Simulation summary

rhombohedral PbCdSe₂ (#160); PBE; lowest zone-center optical phonon frequency (negative if imaginary): 16.56 cm-1